Relaxed structures from a DFT study of Be at the Σ5 (210)[001] symmetric tilt grain boundary in bcc Mo

They can include metastable forms and reference structures, such as a clean host or a free molecule. Learned potentials proposed many of the starting structures, and made any amorphous part.

A periodic cell (BeMo145), relaxed in r2SCAN with the first 21 atoms held:
146
Lattice="12.6031 0 0 0 7.0453 0 0 0 26.1918" pbc="T T T"
Mo 9.452 1.679 0
Mo 4.401 1.765 0.131
Mo 6.965 1.769 0.29
Mo 2.405 4.184 1.033
Mo 5.536 4.225 1.046
Mo 8.645 4.182 1.039
Mo 11.814 4.15 1.012
Mo 0.781 6.439 1.406
Mo 10.29 6.401 1.434
Mo 7.126 6.347 1.508
Mo 3.927 6.376 1.476
Mo 11.779 6.347 24.684
Mo 2.375 6.376 24.716
Mo 5.52 6.439 24.786
Mo 8.614 6.401 24.758
Mo 0.765 4.225 25.146
Mo 3.897 4.184 25.158
Mo 7.091 4.15 25.18
Mo 10.26 4.182 25.152
Mo 11.94 1.769 25.902
Mo 1.901 1.765 26.061
Mo 11.82 1.421 2.286
Mo 2.429 1.406 2.374
Mo 5.532 1.391 2.493
Mo 8.661 1.392 2.457
Mo 0.812 3.525 3.035
Mo 10.244 3.524 3.048
Mo 3.975 3.535 3.073
Mo 7.095 3.528 3.091
Mo 2.375 5.662 3.717
Mo 5.529 5.654 3.745
Mo 8.686 5.652 3.738
Mo 11.836 5.662 3.67
Mo 0.799 0.691 4.415
Mo 10.268 0.685 4.432
Mo 3.946 0.692 4.451
Mo 7.105 0.691 4.467
Mo 11.83 2.833 5.14
Mo 2.371 2.824 5.152
Mo 5.525 2.839 5.207
Mo 8.683 2.823 5.18
Mo 0.8 4.927 5.823
Mo 10.258 4.926 5.833
Mo 3.949 4.936 5.855
Mo 7.104 4.936 5.868
Mo 11.831 7.038 6.524
Mo 2.371 7.044 6.555
Mo 5.523 7.04 6.591
Mo 8.683 7.041 6.573
Mo 0.796 2.099 7.247
Mo 3.943 2.103 7.282
Mo 7.104 2.103 7.291
Mo 10.257 2.096 7.257
Mo 2.374 4.205 7.94
Mo 5.526 4.215 7.997
Mo 8.68 4.205 7.955
Mo 11.828 4.224 7.984
Mo 0.799 6.344 8.638
Mo 10.249 6.343 8.648
Mo 3.956 6.342 8.682
Mo 7.093 6.343 8.692
Mo 11.825 1.311 9.413
Mo 2.365 1.389 9.385
Mo 5.522 1.372 9.436
Mo 8.68 1.389 9.397
Mo 0.766 3.522 10.015
Mo 10.276 3.518 10.024
Mo 3.929 3.511 10.061
Mo 7.111 3.513 10.07
Be 11.82 5.704 10.527
Mo 2.309 5.641 10.655
Mo 8.74 5.64 10.671
Mo 5.52 5.62 10.834
Mo 10.222 0.644 11.634
Mo 0.819 0.655 11.622
Mo 3.971 0.618 11.669
Mo 7.067 0.614 11.68
Mo 11.821 2.819 12.039
Mo 2.317 2.855 12.046
Mo 8.718 2.848 12.053
Mo 5.514 2.881 12.081
Mo 0.512 5.273 12.76
Mo 10.56 5.26 12.794
Mo 2.988 5.335 13.138
Mo 8.081 5.313 13.157
Mo 5.529 5.263 13.388
Mo 3.95 2.841 14.124
Mo 7.069 2.832 14.128
Mo 0.798 2.916 14.095
Mo 10.217 2.899 14.105
Mo 11.809 0.61 14.482
Mo 2.321 0.662 14.531
Mo 8.687 0.662 14.543
Mo 5.503 0.695 14.591
Mo 0.8 5.641 15.354
Mo 10.2 5.638 15.376
Mo 3.938 5.657 15.548
Mo 7.073 5.657 15.554
Mo 2.368 3.521 16.134
Mo 8.636 3.517 16.143
Mo 11.803 3.524 16.111
Mo 5.504 3.518 16.175
Mo 0.773 1.383 16.75
Mo 3.927 1.393 16.815
Mo 7.077 1.39 16.824
Mo 10.225 1.38 16.765
Mo 2.34 6.356 17.507
Mo 8.661 6.351 17.519
Mo 11.802 6.355 17.481
Mo 5.503 6.35 17.553
Mo 0.775 4.223 18.194
Mo 10.227 4.223 18.205
Mo 3.929 4.216 18.264
Mo 7.078 4.212 18.277
Mo 2.348 2.112 18.912
Mo 8.65 2.108 18.925
Mo 11.798 2.113 18.893
Mo 5.501 2.104 18.95
Mo 0.77 0.004 19.595
Mo 10.223 0.001 19.609
Mo 3.923 0.003 19.652
Mo 7.078 0.001 19.67
Mo 2.348 4.944 20.338
Mo 11.8 4.945 20.315
Mo 5.502 4.936 20.372
Mo 8.652 4.938 20.353
Mo 0.769 2.838 20.986
Mo 3.921 2.834 21.048
Mo 10.222 2.836 21.004
Mo 7.073 2.832 21.073
Mo 2.352 0.698 21.739
Mo 11.798 0.698 21.716
Mo 5.5 0.695 21.784
Mo 8.641 0.694 21.758
Mo 0.771 5.657 22.441
Mo 3.924 5.664 22.49
Mo 7.073 5.67 22.521
Mo 10.223 5.658 22.458
Mo 2.328 3.536 23.119
Mo 8.664 3.531 23.141
Mo 11.812 3.531 23.095
Mo 5.492 3.529 23.16
Mo 0.766 1.388 23.705
Mo 10.241 1.398 23.733
Mo 3.87 1.409 23.819
Mo 7.082 1.422 23.914

A periodic cell (BeMo145), relaxed in r2SCAN with the first 21 atoms held:
146
Lattice="12.6031 0 0 0 7.0453 0 0 0 26.1918" pbc="T T T"
Mo 9.452 1.679 0
Mo 4.401 1.765 0.131
Mo 6.965 1.769 0.29
Mo 2.405 4.184 1.033
Mo 5.536 4.225 1.046
Mo 8.645 4.182 1.039
Mo 11.814 4.15 1.012
Mo 0.781 6.439 1.406
Mo 10.29 6.401 1.434
Mo 7.126 6.347 1.508
Mo 3.927 6.376 1.476
Mo 11.779 6.347 24.684
Mo 2.375 6.376 24.716
Mo 5.52 6.439 24.786
Mo 8.614 6.401 24.758
Mo 0.765 4.225 25.146
Mo 3.897 4.184 25.158
Mo 7.091 4.15 25.18
Mo 10.26 4.182 25.152
Mo 11.94 1.769 25.902
Mo 1.901 1.765 26.061
Mo 11.821 1.421 2.275
Mo 2.425 1.409 2.37
Mo 5.526 1.391 2.486
Mo 8.661 1.396 2.45
Mo 0.812 3.533 3.036
Mo 10.242 3.528 3.041
Mo 3.971 3.54 3.074
Mo 7.09 3.532 3.09
Mo 2.375 5.671 3.708
Mo 5.522 5.66 3.743
Mo 8.679 5.658 3.715
Mo 11.834 5.67 3.664
Mo 0.799 0.699 4.409
Mo 10.263 0.696 4.424
Mo 3.942 0.705 4.46
Mo 7.098 0.699 4.461
Mo 2.37 2.838 5.147
Mo 11.828 2.835 5.11
Mo 5.517 2.844 5.2
Mo 8.673 2.839 5.162
Mo 0.802 4.942 5.825
Mo 10.252 4.94 5.817
Mo 3.943 4.947 5.857
Mo 7.093 4.955 5.861
Mo 8.673 0.01 6.541
Mo 11.831 0.006 6.512
Mo 2.369 0.008 6.557
Mo 5.511 0.008 6.579
Mo 0.796 2.112 7.245
Mo 10.25 2.116 7.239
Mo 3.937 2.123 7.287
Mo 7.09 2.124 7.263
Mo 8.671 4.227 7.925
Mo 11.823 4.218 7.905
Mo 2.37 4.221 7.958
Mo 5.512 4.229 7.988
Mo 10.249 6.363 8.623
Mo 0.798 6.359 8.654
Mo 3.943 6.358 8.694
Mo 7.075 6.386 8.685
Mo 2.365 1.388 9.408
Mo 5.498 1.391 9.425
Mo 8.676 1.411 9.367
Mo 11.822 1.395 9.361
Mo 0.764 3.521 10.029
Mo 7.102 3.513 10.041
Mo 10.246 3.535 10.008
Mo 3.937 3.541 10.08
Mo 8.663 5.68 10.618
Mo 11.798 5.676 10.623
Mo 2.315 5.65 10.733
Mo 5.566 5.636 10.826
Be 7.14 0.698 11.488
Mo 0.811 0.683 11.625
Mo 10.126 0.721 11.587
Mo 4.047 0.617 11.681
Mo 11.786 2.831 12.046
Mo 2.329 2.871 12.056
Mo 5.547 2.87 12.064
Mo 8.666 2.931 12.069
Mo 10.343 5.298 12.805
Mo 0.303 5.284 12.966
Mo 7.848 5.405 13.027
Mo 2.787 5.272 13.244
Mo 5.349 5.181 13.376
Mo 3.965 2.8 14.128
Mo 7.078 2.835 14.14
Mo 0.824 2.86 14.122
Mo 10.226 2.899 14.103
Mo 11.803 0.612 14.495
Mo 8.711 0.632 14.585
Mo 2.323 0.667 14.564
Mo 5.507 0.679 14.633
Mo 10.244 5.617 15.372
Mo 0.837 5.638 15.467
Mo 7.073 5.655 15.513
Mo 3.946 5.652 15.573
Mo 8.65 3.519 16.149
Mo 11.826 3.514 16.122
Mo 2.389 3.508 16.152
Mo 5.509 3.511 16.181
Mo 0.784 1.381 16.784
Mo 3.946 1.388 16.828
Mo 7.088 1.381 16.83
Mo 10.236 1.372 16.755
Mo 2.358 6.347 17.534
Mo 8.666 6.343 17.531
Mo 11.81 6.348 17.499
Mo 5.521 6.34 17.56
Mo 0.785 4.21 18.227
Mo 10.239 4.209 18.211
Mo 3.941 4.204 18.28
Mo 7.091 4.209 18.27
Mo 2.359 2.102 18.932
Mo 8.659 2.104 18.93
Mo 11.806 2.107 18.905
Mo 5.514 2.098 18.957
Mo 0.778 7.042 19.618
Mo 10.229 7.041 19.608
Mo 3.938 7.042 19.664
Mo 7.089 7.041 19.675
Mo 11.805 4.939 20.326
Mo 2.358 4.937 20.352
Mo 5.513 4.93 20.38
Mo 8.66 4.932 20.358
Mo 0.775 2.831 21.001
Mo 10.228 2.829 21.01
Mo 3.931 2.828 21.059
Mo 7.082 2.828 21.074
Mo 11.801 0.692 21.724
Mo 2.36 0.691 21.75
Mo 5.509 0.69 21.787
Mo 8.646 0.69 21.761
Mo 0.777 5.651 22.45
Mo 3.932 5.66 22.497
Mo 7.079 5.667 22.524
Mo 10.227 5.655 22.46
Mo 2.331 3.531 23.126
Mo 8.668 3.528 23.143
Mo 11.815 3.527 23.101
Mo 5.497 3.523 23.164
Mo 0.769 1.385 23.709
Mo 10.243 1.394 23.737
Mo 3.874 1.405 23.824
Mo 7.088 1.42 23.914

A slab (BeMo145), relaxed in r2SCAN with the first 21 atoms held:
146
Lattice="12.6031 0 0 0 7.0453 0 0 0 38.36" pbc="T T F"
Mo 2.376 6.385 17.696
Mo 5.518 6.445 17.735
Mo 8.611 6.407 17.716
Mo 11.773 6.369 17.674
Mo 0.765 4.234 18.107
Mo 3.894 4.19 18.112
Mo 7.087 4.167 18.13
Mo 10.257 4.192 18.113
Mo 11.947 1.785 18.876
Mo 1.913 1.766 19.008
Mo 9.458 1.677 19.153
Mo 4.397 1.759 19.28
Mo 6.964 1.787 19.431
Mo 2.398 4.194 20.187
Mo 5.528 4.236 20.19
Mo 8.638 4.195 20.188
Mo 11.805 4.174 20.171
Mo 0.776 6.447 20.563
Mo 3.915 6.391 20.597
Mo 7.118 6.372 20.633
Mo 10.282 6.41 20.575
Mo 8.635 4.852 6.518
Mo 7.101 2.842 7.117
Mo 10.177 2.848 7.115
Mo 0.749 2.714 7.158
Mo 3.937 2.714 7.165
Mo 2.342 0.804 7.708
Mo 5.483 0.765 7.741
Mo 8.642 0.832 7.697
Mo 11.8 0.766 7.725
Mo 7.087 5.633 8.332
Mo 10.191 5.639 8.327
Mo 0.745 5.739 8.41
Mo 3.937 5.734 8.418
Mo 2.342 3.547 9.034
Mo 11.8 3.561 9.047
Mo 8.64 3.534 9.124
Mo 5.484 3.559 9.063
Mo 0.774 1.423 9.799
Mo 3.911 1.42 9.812
Mo 7.054 1.41 9.792
Mo 10.226 1.413 9.78
Mo 2.343 6.349 10.447
Mo 5.482 6.349 10.492
Mo 8.639 6.351 10.464
Mo 11.802 6.352 10.473
Mo 0.77 4.238 11.174
Mo 3.914 4.237 11.192
Mo 7.058 4.244 11.207
Mo 10.222 4.248 11.189
Mo 2.345 2.126 11.898
Mo 5.494 2.135 11.906
Mo 8.638 2.124 11.913
Mo 11.789 2.135 11.889
Mo 0.767 0.015 12.583
Mo 3.925 0.015 12.604
Mo 7.063 0.021 12.627
Mo 10.21 0.02 12.597
Mo 2.345 4.968 13.298
Mo 5.494 4.956 13.328
Mo 8.637 4.963 13.31
Mo 11.791 4.964 13.298
Mo 0.765 2.857 13.964
Mo 3.92 2.852 14.002
Mo 7.066 2.853 14.026
Mo 10.214 2.856 13.983
Mo 2.349 0.714 14.718
Mo 5.496 0.713 14.735
Mo 8.631 0.709 14.724
Mo 11.791 0.713 14.694
Mo 0.768 5.674 15.416
Mo 3.922 5.681 15.441
Mo 10.214 5.676 15.433
Mo 7.065 5.687 15.474
Mo 5.485 3.545 16.111
Mo 8.657 3.55 16.095
Mo 11.807 3.549 16.069
Mo 2.324 3.557 16.083
Mo 0.762 1.405 16.671
Mo 10.237 1.412 16.703
Mo 3.873 1.421 16.771
Mo 7.081 1.435 16.866
Mo 11.809 1.435 21.448
Mo 2.418 1.423 21.527
Mo 5.528 1.408 21.632
Mo 8.656 1.413 21.604
Mo 0.803 3.542 22.181
Mo 7.088 3.549 22.225
Mo 10.236 3.549 22.195
Mo 3.966 3.555 22.211
Mo 11.831 5.686 22.837
Mo 2.367 5.682 22.86
Mo 5.521 5.676 22.888
Mo 8.68 5.678 22.876
Mo 0.795 0.712 23.562
Mo 3.938 0.712 23.583
Mo 7.102 0.713 23.602
Mo 10.264 0.709 23.57
Mo 2.369 2.857 24.3
Mo 5.523 2.862 24.338
Mo 8.679 2.858 24.324
Mo 11.829 2.856 24.282
Mo 0.795 4.951 24.965
Mo 3.942 4.961 24.99
Mo 7.102 4.958 24.992
Mo 10.257 4.956 24.979
Mo 2.365 0.031 25.696
Mo 5.52 0.029 25.72
Mo 8.684 0.027 25.713
Mo 11.831 0.031 25.682
Mo 0.797 2.132 26.391
Mo 3.944 2.125 26.4
Mo 7.101 2.131 26.42
Mo 10.255 2.124 26.393
Mo 2.372 4.254 27.109
Mo 5.524 4.258 27.119
Mo 8.678 4.256 27.113
Mo 11.826 4.253 27.101
Mo 0.797 6.343 27.802
Mo 10.254 6.35 27.806
Mo 3.945 6.351 27.814
Mo 7.101 6.351 27.801
Mo 2.375 1.412 28.543
Mo 5.53 1.421 28.546
Mo 8.672 1.42 28.541
Mo 11.824 1.411 28.537
Mo 0.798 3.53 29.194
Mo 3.947 3.528 29.191
Mo 7.1 3.55 29.234
Mo 10.252 3.527 29.186
Mo 5.522 5.693 29.939
Mo 8.679 5.692 29.935
Mo 2.375 5.66 29.996
Mo 11.824 5.658 29.992
Mo 7.1 0.697 30.607
Mo 0.798 0.779 30.586
Mo 3.932 0.799 30.601
Mo 10.267 0.797 30.595
Mo 5.528 2.875 31.23
Mo 8.673 2.874 31.229
Mo 2.37 2.892 31.279
Mo 11.828 2.889 31.275
Be 7.102 4.814 31.609
Mo 0.795 4.826 31.839
Mo 4.029 4.845 31.816
Mo 10.171 4.844 31.812

A slab (BeMo145), relaxed in r2SCAN with the first 21 atoms held:
146
Lattice="12.6031 0 0 0 7.0453 0 0 0 38.36" pbc="T T F"
Mo 2.376 6.385 17.696
Mo 5.518 6.445 17.735
Mo 8.611 6.407 17.716
Mo 11.773 6.369 17.674
Mo 0.765 4.234 18.107
Mo 3.894 4.19 18.112
Mo 7.087 4.167 18.13
Mo 10.257 4.192 18.113
Mo 11.947 1.785 18.876
Mo 1.913 1.766 19.008
Mo 9.458 1.677 19.153
Mo 4.397 1.759 19.28
Mo 6.964 1.787 19.431
Mo 2.398 4.194 20.187
Mo 5.528 4.236 20.19
Mo 8.638 4.195 20.188
Mo 11.805 4.174 20.171
Mo 0.776 6.447 20.563
Mo 3.915 6.391 20.597
Mo 7.118 6.372 20.633
Mo 10.282 6.41 20.575
Mo 5.383 4.844 6.494
Mo 8.613 4.878 6.494
Be 2.432 4.803 6.754
Mo 7.047 2.882 7.045
Mo 0.835 2.815 7.137
Mo 3.947 2.863 7.079
Mo 10.158 2.86 7.111
Mo 2.329 0.741 7.686
Mo 5.524 0.792 7.731
Mo 8.651 0.805 7.696
Mo 11.785 0.754 7.721
Mo 7.083 5.646 8.314
Mo 10.215 5.676 8.328
Mo 0.757 5.717 8.359
Mo 3.952 5.678 8.382
Mo 11.8 3.56 9.035
Mo 2.338 3.534 9.066
Mo 5.499 3.532 9.127
Mo 8.643 3.523 9.106
Mo 0.759 1.409 9.77
Mo 3.908 1.416 9.771
Mo 7.07 1.407 9.775
Mo 10.235 1.415 9.769
Mo 8.651 6.348 10.477
Mo 11.792 6.348 10.475
Mo 2.332 6.351 10.476
Mo 5.493 6.352 10.525
Mo 0.762 4.248 11.169
Mo 10.226 4.249 11.175
Mo 3.919 4.253 11.202
Mo 7.069 4.252 11.214
Mo 2.346 2.127 11.887
Mo 5.496 2.131 11.917
Mo 8.64 2.127 11.908
Mo 11.794 2.13 11.881
Mo 0.771 0.018 12.573
Mo 3.928 0.025 12.605
Mo 7.069 0.03 12.627
Mo 10.214 0.022 12.589
Mo 2.347 4.96 13.307
Mo 5.496 4.95 13.334
Mo 8.64 4.957 13.318
Mo 11.793 4.961 13.3
Mo 0.768 2.858 13.957
Mo 3.92 2.852 14.003
Mo 7.068 2.853 14.025
Mo 10.214 2.857 13.976
Mo 2.35 0.711 14.714
Mo 5.497 0.71 14.737
Mo 8.633 0.708 14.727
Mo 11.791 0.713 14.696
Mo 0.769 5.675 15.411
Mo 3.923 5.681 15.44
Mo 10.215 5.676 15.425
Mo 7.067 5.685 15.47
Mo 5.487 3.544 16.113
Mo 8.661 3.548 16.102
Mo 11.809 3.549 16.072
Mo 2.324 3.554 16.086
Mo 0.765 1.406 16.667
Mo 10.24 1.412 16.698
Mo 3.875 1.42 16.771
Mo 7.084 1.433 16.862
Mo 11.808 1.436 21.442
Mo 2.417 1.424 21.524
Mo 5.529 1.41 21.631
Mo 8.657 1.415 21.603
Mo 0.803 3.544 22.181
Mo 7.088 3.549 22.227
Mo 3.966 3.56 22.217
Mo 10.236 3.555 22.201
Mo 11.83 5.688 22.836
Mo 2.369 5.683 22.86
Mo 5.522 5.677 22.886
Mo 8.68 5.679 22.875
Mo 0.795 0.715 23.565
Mo 3.94 0.711 23.58
Mo 7.102 0.715 23.609
Mo 10.263 0.709 23.567
Mo 2.37 2.856 24.298
Mo 5.525 2.863 24.338
Mo 8.678 2.859 24.323
Mo 11.829 2.854 24.28
Mo 0.795 4.951 24.959
Mo 3.944 4.97 25.004
Mo 7.102 4.959 24.99
Mo 10.256 4.965 24.993
Mo 2.364 0.025 25.696
Mo 5.524 0.025 25.718
Mo 8.681 0.024 25.711
Mo 11.833 0.025 25.681
Mo 0.797 2.139 26.396
Mo 3.944 2.117 26.395
Mo 7.102 2.139 26.416
Mo 10.255 2.116 26.389
Mo 11.83 4.249 27.096
Mo 2.369 4.251 27.103
Mo 5.527 4.253 27.121
Mo 8.676 4.252 27.114
Mo 0.797 6.348 27.78
Mo 7.101 6.351 27.802
Mo 10.253 6.354 27.849
Mo 3.947 6.356 27.856
Mo 2.365 1.415 28.521
Mo 5.532 1.418 28.534
Mo 8.671 1.417 28.529
Mo 11.834 1.414 28.516
Mo 3.948 3.528 29.179
Mo 10.252 3.528 29.173
Mo 0.799 3.572 29.223
Mo 7.101 3.575 29.24
Mo 2.381 5.663 29.964
Mo 5.514 5.669 29.971
Mo 8.687 5.668 29.967
Mo 11.82 5.662 29.96
Mo 0.797 0.76 30.542
Mo 7.1 0.761 30.558
Mo 3.948 0.859 30.631
Mo 10.252 0.858 30.625
Mo 2.388 2.844 31.201
Mo 5.501 2.849 31.206
Mo 8.7 2.847 31.203
Mo 11.811 2.842 31.198
Mo 3.941 4.854 31.765
Mo 10.26 4.854 31.761

A slab (Mo146), relaxed in r2SCAN with the first 21 atoms held:
146
Lattice="12.6031 0 0 0 7.0453 0 0 0 38.36" pbc="T T F"
Mo 2.376 6.385 17.696
Mo 5.518 6.445 17.735
Mo 8.611 6.407 17.716
Mo 11.773 6.369 17.674
Mo 0.765 4.234 18.107
Mo 3.894 4.19 18.112
Mo 7.087 4.167 18.13
Mo 10.257 4.192 18.113
Mo 11.947 1.785 18.876
Mo 1.913 1.766 19.008
Mo 9.458 1.677 19.153
Mo 4.397 1.759 19.28
Mo 6.964 1.787 19.431
Mo 2.398 4.194 20.187
Mo 5.528 4.236 20.19
Mo 8.638 4.195 20.188
Mo 11.805 4.174 20.171
Mo 0.776 6.447 20.563
Mo 3.915 6.391 20.597
Mo 7.118 6.372 20.633
Mo 10.282 6.41 20.575
Mo 5.498 4.778 6.444
Mo 2.382 4.892 6.497
Mo 8.607 4.894 6.502
Mo 3.942 2.885 7.026
Mo 7.05 2.881 7.031
Mo 0.818 2.873 7.107
Mo 10.17 2.872 7.109
Mo 2.326 0.805 7.689
Mo 5.495 0.77 7.726
Mo 8.664 0.803 7.695
Mo 11.796 0.767 7.724
Mo 0.765 5.698 8.341
Mo 3.914 5.656 8.325
Mo 7.075 5.654 8.331
Mo 10.223 5.697 8.346
Mo 2.342 3.526 9.101
Mo 5.494 3.532 9.116
Mo 8.647 3.526 9.107
Mo 11.796 3.569 9.053
Mo 0.757 1.425 9.764
Mo 3.916 1.408 9.762
Mo 7.073 1.407 9.768
Mo 10.229 1.424 9.77
Mo 5.496 6.347 10.527
Mo 8.654 6.349 10.478
Mo 11.795 6.345 10.475
Mo 2.334 6.351 10.469
Mo 0.763 4.253 11.174
Mo 3.921 4.253 11.198
Mo 7.069 4.252 11.207
Mo 10.223 4.252 11.181
Mo 2.35 2.123 11.897
Mo 5.496 2.133 11.911
Mo 8.638 2.122 11.904
Mo 11.794 2.131 11.882
Mo 0.77 0.025 12.577
Mo 3.928 0.027 12.603
Mo 7.064 0.028 12.619
Mo 10.212 0.023 12.585
Mo 5.497 4.946 13.339
Mo 2.349 4.962 13.306
Mo 8.638 4.957 13.318
Mo 11.793 4.961 13.307
Mo 0.769 2.861 13.958
Mo 3.922 2.854 14
Mo 7.067 2.852 14.021
Mo 10.215 2.857 13.974
Mo 2.351 0.71 14.716
Mo 5.497 0.709 14.734
Mo 8.632 0.708 14.73
Mo 11.792 0.712 14.697
Mo 0.77 5.675 15.411
Mo 3.924 5.68 15.439
Mo 10.214 5.676 15.423
Mo 7.066 5.685 15.465
Mo 5.488 3.541 16.117
Mo 8.661 3.549 16.105
Mo 11.807 3.548 16.074
Mo 2.324 3.554 16.086
Mo 0.763 1.406 16.666
Mo 10.24 1.413 16.697
Mo 3.875 1.419 16.769
Mo 7.085 1.433 16.86
Mo 11.807 1.438 21.443
Mo 2.417 1.424 21.524
Mo 5.529 1.41 21.631
Mo 8.657 1.416 21.604
Mo 0.802 3.545 22.181
Mo 7.088 3.55 22.227
Mo 3.966 3.561 22.217
Mo 10.235 3.557 22.201
Mo 11.829 5.689 22.836
Mo 2.368 5.684 22.86
Mo 5.522 5.678 22.886
Mo 8.679 5.68 22.875
Mo 0.795 0.716 23.565
Mo 3.94 0.713 23.58
Mo 7.102 0.716 23.61
Mo 10.263 0.71 23.568
Mo 2.37 2.857 24.298
Mo 5.524 2.864 24.338
Mo 8.678 2.86 24.324
Mo 11.828 2.856 24.28
Mo 0.795 4.953 24.959
Mo 3.944 4.972 25.004
Mo 7.101 4.961 24.991
Mo 10.255 4.967 24.994
Mo 2.363 0.027 25.696
Mo 5.524 0.027 25.719
Mo 8.68 0.026 25.712
Mo 11.833 0.027 25.682
Mo 0.797 2.141 26.397
Mo 3.944 2.119 26.396
Mo 7.101 2.141 26.417
Mo 10.255 2.119 26.389
Mo 2.368 4.253 27.104
Mo 5.526 4.256 27.122
Mo 8.675 4.255 27.115
Mo 11.829 4.252 27.096
Mo 0.796 6.351 27.78
Mo 7.1 6.354 27.802
Mo 10.253 6.357 27.849
Mo 3.946 6.358 27.857
Mo 2.364 1.418 28.522
Mo 5.532 1.421 28.535
Mo 8.67 1.42 28.529
Mo 11.834 1.417 28.517
Mo 3.947 3.531 29.18
Mo 10.252 3.531 29.174
Mo 0.798 3.574 29.223
Mo 7.1 3.578 29.241
Mo 2.38 5.666 29.965
Mo 5.514 5.672 29.972
Mo 8.686 5.672 29.969
Mo 11.819 5.665 29.96
Mo 0.797 0.763 30.543
Mo 7.099 0.764 30.559
Mo 3.947 0.862 30.631
Mo 10.252 0.861 30.626
Mo 2.388 2.847 31.202
Mo 11.811 2.845 31.199
Mo 5.5 2.852 31.206
Mo 8.7 2.851 31.203
Mo 3.94 4.858 31.766
Mo 10.259 4.859 31.762

A slab (BeMo145), relaxed in r2SCAN with the first 21 atoms held:
146
Lattice="12.6031 0 0 0 7.0453 0 0 0 38.36" pbc="T T F"
Mo 2.376 6.385 17.696
Mo 5.518 6.445 17.735
Mo 8.611 6.407 17.716
Mo 11.773 6.369 17.674
Mo 0.765 4.234 18.107
Mo 3.894 4.19 18.112
Mo 7.087 4.167 18.13
Mo 10.257 4.192 18.113
Mo 11.947 1.785 18.876
Mo 1.913 1.766 19.008
Mo 9.458 1.677 19.153
Mo 4.397 1.759 19.28
Mo 6.964 1.787 19.431
Mo 2.398 4.194 20.187
Mo 5.528 4.236 20.19
Mo 8.638 4.195 20.188
Mo 11.805 4.174 20.171
Mo 0.776 6.447 20.563
Mo 3.915 6.391 20.597
Mo 7.118 6.372 20.633
Mo 10.282 6.41 20.575
Mo 5.481 4.864 6.5
Mo 8.651 4.862 6.497
Mo 0.768 2.693 7.139
Mo 3.972 2.866 7.113
Mo 7.067 2.871 7.06
Mo 10.162 2.869 7.109
Mo 2.329 0.793 7.702
Mo 5.486 0.787 7.721
Mo 8.65 0.786 7.716
Mo 11.809 0.794 7.699
Mo 7.067 5.639 8.32
Mo 3.933 5.658 8.335
Mo 10.203 5.66 8.33
Mo 0.767 5.751 8.42
Mo 2.341 3.554 9.048
Mo 11.796 3.555 9.044
Mo 5.494 3.531 9.12
Mo 8.642 3.53 9.116
Mo 0.768 1.429 9.794
Mo 3.904 1.417 9.777
Mo 7.067 1.399 9.782
Mo 10.232 1.417 9.771
Mo 2.331 6.35 10.459
Mo 5.479 6.35 10.503
Mo 8.656 6.35 10.497
Mo 11.806 6.351 10.455
Mo 0.767 4.241 11.176
Mo 3.912 4.249 11.189
Mo 10.224 4.25 11.18
Mo 7.067 4.251 11.216
Mo 2.347 2.129 11.891
Mo 5.497 2.129 11.915
Mo 8.637 2.128 11.91
Mo 11.792 2.128 11.886
Mo 0.77 0.018 12.575
Mo 3.926 0.022 12.603
Mo 7.066 0.027 12.628
Mo 10.209 0.021 12.59
Mo 2.347 4.964 13.305
Mo 5.496 4.955 13.329
Mo 8.637 4.955 13.322
Mo 11.793 4.964 13.295
Mo 0.768 2.857 13.96
Mo 3.921 2.855 13.999
Mo 7.067 2.85 14.026
Mo 10.214 2.857 13.978
Mo 2.351 0.713 14.714
Mo 5.496 0.711 14.736
Mo 8.633 0.708 14.724
Mo 11.792 0.713 14.699
Mo 0.769 5.675 15.411
Mo 3.923 5.681 15.441
Mo 10.214 5.675 15.427
Mo 7.065 5.685 15.47
Mo 5.485 3.545 16.111
Mo 8.66 3.547 16.102
Mo 2.324 3.555 16.085
Mo 11.808 3.551 16.071
Mo 0.764 1.406 16.666
Mo 10.239 1.411 16.7
Mo 3.874 1.421 16.769
Mo 7.082 1.432 16.864
Mo 11.809 1.435 21.44
Mo 2.418 1.422 21.522
Mo 5.529 1.409 21.632
Mo 8.657 1.415 21.605
Mo 0.803 3.542 22.179
Mo 7.089 3.548 22.228
Mo 3.968 3.558 22.216
Mo 10.235 3.553 22.2
Mo 11.829 5.687 22.835
Mo 2.369 5.682 22.859
Mo 5.524 5.676 22.886
Mo 8.678 5.678 22.874
Mo 0.795 0.712 23.564
Mo 3.941 0.711 23.582
Mo 7.102 0.714 23.608
Mo 10.261 0.709 23.569
Mo 2.37 2.853 24.294
Mo 5.525 2.862 24.341
Mo 8.678 2.858 24.326
Mo 11.829 2.852 24.276
Mo 0.795 4.946 24.957
Mo 3.944 4.965 24.998
Mo 7.102 4.96 24.995
Mo 10.256 4.96 24.988
Mo 2.365 0.027 25.693
Mo 5.524 0.024 25.719
Mo 8.681 0.023 25.711
Mo 11.831 0.027 25.678
Mo 0.797 2.14 26.397
Mo 3.943 2.121 26.399
Mo 7.102 2.135 26.421
Mo 10.257 2.12 26.393
Mo 8.673 4.25 27.124
Mo 2.373 4.252 27.095
Mo 5.53 4.251 27.131
Mo 11.826 4.251 27.087
Mo 7.101 6.343 27.827
Mo 0.796 6.352 27.758
Mo 3.96 6.355 27.832
Mo 10.24 6.354 27.826
Mo 2.371 1.413 28.531
Mo 5.535 1.416 28.538
Mo 8.668 1.415 28.533
Mo 11.828 1.412 28.526
Mo 3.949 3.526 29.188
Mo 10.251 3.526 29.182
Mo 0.799 3.553 29.213
Mo 7.101 3.566 29.261
Mo 2.382 5.671 29.93
Mo 11.819 5.67 29.926
Mo 5.523 5.672 29.985
Mo 8.678 5.671 29.982
Mo 0.798 0.703 30.583
Mo 7.101 0.749 30.564
Mo 3.977 0.826 30.613
Mo 10.224 0.825 30.608
Mo 2.331 2.862 31.229
Mo 5.463 2.858 31.201
Mo 8.738 2.856 31.198
Mo 11.869 2.859 31.227
Be 0.796 4.815 31.597
Mo 3.816 4.861 31.784
Mo 10.385 4.861 31.78
